Computed values

Task: estimate the GFN1-xTB (tight binding) result for Ag5FI4 (I4/mmm).
Answer: C11 61.65 GPa, C12 45.28 GPa, C13 32.25 GPa, C33 81.79 GPa and C44 -2.56 GPa

Task: estimate the EAM (force field) result for Co2Cu3Ni3 (P-4m2) (remark: without LO-TO splitting).
Answer: highest phonon wavenumber at q = 0 (without LO–TO splitting) 306 cm-1

Q: What does PW91 give for CaO8Sc2Si2 (P-3c1) (remark: doubtful: it includes the strain energy of another functional's geometry)?
A: The enthalpy of formation is -3.13 eV atom⁻¹.

Task: estimate the DFT (PBEsol) result for BaCuO5RuY (P4mm) (ε_biax = +1.6% in the (001) plane, all other strains zero).
Answer: mean NN distance 2.116 Å, shortest bond length from Y to its first coordination sphere 2.359 Å and distance from Y to its farthest first-shell neighbor 2.500 Å

Task: estimate the GFN1-xTB (tight binding) result for a 2D sheet of ordered W0.5Mo0.5S2 (both in-plane lattice constants changed by -2%).
Answer: energy difference ΔE with respect to the unstrained lattice 9.597 meV per atom and mean in-plane stress (σxx + σyy)/2 (negative in compression) -2.648 N/m

Q: What does r2SCAN meta-GGA give for CuFPSn (P4/mmm)?
A: The enthalpy of formation is -0.72 eV atom⁻¹.

Q: What does HSE06@PBE give for BiNaSeTe (R3m)?
A: The theoretical band gap is 1.66 eV.

Q: What does vdW-DF-C09 give for Mo2NbS8W (Pmm2) (ε = -3% along [010], all other strain components zero)?
A: The near-Fermi-level density of states (DOS, window half-width ≈ 0.4 eV) is 0.239 states/eV per atom.

Q: What does PBE+D3(BJ) give for ordered In0.5Ga0.5S (P-6m2)?
A: The lattice constant a is 3.730 Å, the c-axis length is 15.86 Å, the mass density is 4.322 g/cm^3 and the mean NN distance is 2.442 Å.

Q: What does DFT (PBE) give for Co6Ge6Zr (P6/mmm) (under biaxial strain of +3% in the (0001) plane)?
A: The strain perpendicular to the (0001) plane is -1.571 %.

Q: What does MACE-MPA-0 (machine-learned potential) give for GeO7Sc2Si (Cm) (remark: without LO-TO splitting)?
A: The highest phonon wavenumber at q = 0 (without LO–TO splitting) is 1013 cm-1.

Q: What does r2SCAN meta-GGA give for La4O9Y2 (C2/m) (under biaxial strain of -2.25% in the (001) plane)?
A: The mh* (harmonic average over directions) is 1.610 m_e, the energy difference ΔE with respect to the unstrained lattice is 13.04 meV per atom and the average of the two in-plane principal stresses (tension taken as positive) is -5.960 GPa.

Task: estimate the r2SCAN meta-GGA result for ordered ZnSe0.5Te0.5 (P3m1).
Answer: volume per atom 25.4 Å³/atom

Q: What does DFT (PBE) give for LaO3Y (P3m1) (ε_biax = +2.4% in the (0001) plane, all other strains zero)?
A: The energy difference ΔE with respect to the unstrained lattice is 16.59 meV per atom and the average of the two in-plane principal stresses (tension taken as positive) is 7.141 GPa.

Task: estimate the rigid-ion Morse (force field) result for CaO6SnSrTi (Pmm2) (remark: doubtful).
Answer: volume per atom 12.5 Å³/atom

Q: What does PET-OMat-S (machine-learned potential) give for AlCInZr (P-6m2)?
A: The frequency of the lowest Γ-point optical mode (negative values denote imaginary frequencies) is -26.44 cm-1.

Q: What does DFT (PBE) give for Al4NbTi (Amm2)?
A: The volume per atom is 16.1 Å³/atom.

Task: estimate the DFT (PBEsol) result for Pb4Se5Sn (I4/mmm).
Answer: volume per atom 28.0 Å³/atom

Task: estimate the r2SCAN meta-GGA result for P4TlY3Zn (P-43m) (under biaxial strain of -1.6% in the (001) plane).
Answer: theoretical direct band gap 1.937 eV

Task: estimate the DFT (PBEsol) result for Ba3O9Ti2Zr (P4mm) (external pressure of 15 GPa).
Answer: lattice constant a 3.960 Å, c-axis length 11.79 Å, mass density 6.674 g/cm^3, mean NN distance 2.108 Å, shortest bond length from O to its first coordination sphere 1.897 Å and distance from O to its farthest first-shell neighbor 2.079 Å

Q: What does EAM (force field) give for FeNi2Pt (Pmm2)?
A: The frequency of the lowest Γ-point optical mode (negative values denote imaginary frequencies) is 93.74 cm-1.

Task: estimate the DFT-LDA result for Fe5Co3Pt2 (P4/mmm).
Answer: mass density 12.16 g/cm^3, mean NN distance 2.441 Å, lattice constant a 2.669 Å, c-axis length 16.22 Å and mean bond length between the Pt site and its 14 nearest neighbours 2.748 Å

Task: estimate the rigid-ion Morse (force field) result for GeO8SiSn2 (Pmmm) (under biaxial strain of +1% in the (001) plane).
Answer: energy difference ΔE with respect to the unstrained lattice 3.654 meV per atom and average of the two in-plane principal stresses (tension taken as positive) 5.513 GPa

Task: estimate the DFT-LDA result for AlC2GeSc4 (P-6m2) (under uniaxial strain of +3% in the [0001] direction).
Answer: near-Fermi-level density of states (DOS, window half-width ≈ 0.2 eV) 0.491 states/eV per atom